First-principles data

Formula; System; Method; Remark; Energy of adsorption, negative when adsorption is favorable [eV]
Ru(acac)3 adsorbed on amorphous Al2O3 with 7.2 OH per nm²; coverage 0.45 per nm², intact; ωB97M-V//r2SCAN+rVV10; "not checked against measurements; partly dissociated, with a bond stretched by over 18%; one small patch, and a learned potential made the glass; the surface is metastable, as it has a lower form; a bond of the surface opens"; -2.09
dried amorphous SiO2 with strained, exposed Si sites, 1.4 free OH/nm² and adsorbed RuO4; coverage 0.69 per nm², intact; CCSD(T)-corrected RPA+rSE//r2SCAN+rVV10; "not checked against measurements; one small patch, and a learned potential made the glass; the surface is metastable, as it has a lower form"; -0.70
hexafluorobutadiene adsorbed on bare cubic TaN(100), distorted; coverage 0.65 per nm², intact; rev-vdW-DF2; "the same calculation in r2SCAN+rVV10 missed its lab check; the thin slab distorts; the surface is metastable, as it has a lower form; at best metastable, as a reacted form is lower in r2SCAN+rVV10"; -2.94
HCl adsorbed on Si(100)-(2×1) with one OH and one H per dimer, all OH on the same side of the row; coverage 0.85 per nm², intact; CCSD(T)-corrected RPA+rSE//r2SCAN+rVV10; not checked against measurements; -0.43